Simulation summary

Within r2SCAN+rVV10, tetragonal Rb<sub>2</sub>TeI<sub>2</sub>Br<sub>4</sub> (I4/m) is found to have a Te–Br nearest-neighbor distance of 2.72 Å, a Te–I nearest-neighbor distance of 2.94 Å and a Rb–Br nearest-neighbor distance of 3.58 Å.